Simulation summary

perovskite (SrZrO₃)_8 cell with 1 H inserted interstitially and Al occupying 1 of the Zr positions, lowest arrangement found, stress-free, space group P1, pseudocubic axes a ≤ b ≤ c by r²SCAN+rVV10 (remark: not checked against measurements) => lattice parameter a 4.034 angstrom, b-axis length 4.072 angstrom, lattice parameter c 4.097 angstrom, volume per f.u. 67.29 Å³, mean octahedron–anion–octahedron bond angle 159.5 degrees, maximum lattice angle deviation from 90° 0.1 degrees